First-principles data

At the RPBE level, hübnerite (manganese(II) tungstate) shows an E_f of -1.86 eV atom⁻¹. Experiment gives MnWO4 (P2/c) a formation enthalpy of -1305 kJ/mol (monoclinic, 298 K).